Calculated properties

Formula & Space group & System & Method & Result & experiment \\
\hline
YSc$_{2}$InN$_{4}$ & I$\bar{4}$m2 & biaxial ε$_{∥}$ = +2.4%, (110) plane & PBE & strain perpendicular to the (110) plane -1.188 % & - \\
Ga$_{2}$CS & R3m & under uniaxial strain of +2% in the [0001] direction, other dimensions fixed & PBEsol & mean nearest-neighbor separation 2.094 Å; minimum first-shell distance around C 1.984 Å; first-shell C bond distance (max.) 2.054 Å & - \\
orthorhombic In8SeSTe6 & Cmm2, no. 35 & +3% uniaxial strain along [001] & PBE0 & calculated band-gap energy 1.22 eV & - \\
α-rhombohedral B & - & -1.5% uniaxial deformation along [1$\bar{1}$00] & PBE0@PBE & calculated E$_{g}$ (direct) 2.837 eV & B (amorphous): smallest direct gap 2.08 eV (298 K, onset of direct absorption, tentative assignment, 0.37 um film, optical absorption) \\
MgH$_{2}$TeO$_{5}$ & C2/c & - & PBE & electron effective mass m* 0.52 m_e & - \\
VNbO$_{4}$ & Cmmm & under uniaxial strain of -4.5% in the [100] direction, other dimensions fixed & HSE06 & magnetization M 0.33 μB per atom & - \\
fluorite-type MgF$_{2}$ & Fm$\bar{3}$m & - & PBEsol+D3(BJ) & incompressibility 97 GPa & MgF2 (tetragonal, P42/mnm): bulk modulus 101.32 GPa \\
MgZnTe$_{2}$ & P3m1 & - & LDA & volume 30.1 Å^3/atom & - \\